## LaTeI (P4/nmm)
HSE results
calculated smallest direct gap: 1.232 eV

## rhombohedral indium monoselenide
r2SCAN+D3(BJ) results
volume: 29.6 Å³ per atom

## YIn2ScN4 (Pm)
M11 results
calculated band gap: 7.10 eV

## NaLaRuH6 (F-43m), [001]–[110] shear strain: +6.75%
LAK results
energy relative to the unstrained cell: 5.232 meV/atom
shear stress: 2.235 GPa

## KLi3TiS4 (P-43m)
r²SCAN results
volume: 25.3 Å³ per atom

## Cu2CdSiS2Se2 (Fmm2)
DFT-LDA results
mean electron effective mass: 0.13 electron masses

## Mg2Al2Se5 (P-3m1)
HSE06+D3 results
calculated band gap: 2.21 eV

## HfTi2SiO8 (Cmm2), external pressure of 1.5 GPa
HSE results
calculated smallest direct gap: 3.416 eV